Computed values

| formula | space group | case | method | remark | apparent carrier density from the size of the mean Hall coefficient at 295 K [×10²² cm⁻³] | Hall mobility at 295 K per nm of mean free path [cm²/(V s)] |
|---|---|---|---|---|---|---|
| SrPdGe3 | I4mm | r2SCAN structure | LAK + Boltzmann transport with a constant mean free path | the same calculation in r2SCAN missed its lab check | 18.8 | 0.217 |
| pyrite-type rhodium diselenide | Pa-3, #205 | r2SCAN-relaxed structure | HSE06 + Boltzmann transport with a constant mean free path | the same calculation in r2SCAN missed its lab check | 2.69 | 1.93 |